## tetragonal Ag-Zn-Al compound Ag2Zn5Al (I4/mmm, #139)
HSE12s results
theoretical VBM–CBM gap: 0.00 eV

## rhombohedral lithium ruthenium bromide (LiRuBr6) (R-3, #148)
hybrid DFT (HSE06) results
remark: not the ground state
theoretical VBM–CBM gap: 0.61 eV

## ScY3Ga2N6 (P3m1), on the lattice of ScIn3Ga2N6
hybrid DFT (HSE06) results
theoretical VBM–CBM gap: 2.55 eV

## In2Ga2S3Se (Cm), +1% biaxial strain in the (100) plane
DFT (LDA) results
theoretical VBM–CBM gap: 0.56 eV

## cubic Mn-Co compound Mn3Co (Pm-3m, #221)
HISS results
remark: doubtful
theoretical VBM–CBM gap: 0.00 eV

## tetragonal zinc tin oxide (Zn2SnO4) (I-42d, #122)
hybrid DFT (HSE06) results
theoretical VBM–CBM gap: 2.73 eV

## tetragonal zirconium nickel silicide (ZrNi2Si2) (I4/mmm, #139), +1.2% (001) biaxial strain
DFT (PBEsol) results
theoretical VBM–CBM gap: 0.00 eV

## hexagonal barium oxide (BaO) (P6_3/mmc, #194)
DFT (r2SCAN) results
theoretical VBM–CBM gap: 2.52 eV
experiment: BaO (NaCl structure, Fm-3m): band gap = 3.98 eV (2 K, direct, at X)